Calculations on layered hexagonal (held flat) GaN with Gd on 16.7% of the cation sites (clamped to the wurtzite phase's (0001) plane at -2% biaxial strain, one quasi-random Ga40Gd8N48 cell) with r2SCAN+rVV10 yield a mean Bader charge of Ga of 1.62 e, a mean Bader charge of Gd of 1.93 e and a mean Bader charge of N of -1.67 e.

With r2SCAN+rVV10, we obtain for planar-constrained hexagonal h-GaN with 12.5% of the cations replaced by Zn and 4.17% by Mo (0 GPa, Ga40Zn6Mo2N48 quasirandom supercell, single configuration) a mean Bader charge of Ga of 1.69 e, a mean Bader charge of Zn of 1.14 e, a mean Bader charge of Mo of 2.26 e and a mean Bader charge of N of -1.65 e.

With r2SCAN+rVV10, we obtain for wurtzite GaN with B on 4.17% of the cation sites ((0001) film at +2% biaxial strain, one quasi-random Ga46B2N48 cell) a mean Bader charge of Ga of 1.66 e, a mean Bader charge of B of 2.18 e and a mean Bader charge of N of -1.68 e.

Calculations on GaN in the flat-layer P6_3/mmc-type hexagonal structure (planarity imposed), 25% of cation sites occupied by Sc (lattice-matched in plane to wurtzite (0001), biaxially strained by +2%, one SQS supercell (Ga36Sc12N48)) with r2SCAN+rVV10 yield a mean Bader charge of Ga of 1.69 e, a mean Bader charge of Sc of 1.89 e and a mean Bader charge of N of -1.74 e.